Computed values

RPBE ΔSCF on r2SCAN+rVV10 geometries run on uncovered (111) face of palladium, Xe atom (bonded to Pd of the surface) of reacted XeF2 (split into Xe (on Pd) and 2 × F (on Pd)), θ = 0.95 nm⁻² (remark: not checked against measurements; other products may be lower) finished: core-level Xe 3d5/2 binding-energy shift (relative to Xe bonded to 2 F in gaseous XeF2, after adding the adsorbate-free surface's work function) = -4.72 eV